- BaCaGa6SiGe in #38: PBEsol calculated bandgap 0.00 eV
- MgPbF6(11-20) slab in #148, 5.3 Å film: HSE12 calculated bandgap 5.34 eV
- MnCo3Ga2 in #123: LDA calculated bandgap 0.00 eV
- KAuTe2(100) slab in #127, 12.1 Å film: SCAN+rVV10 calculated bandgap 1.04 eV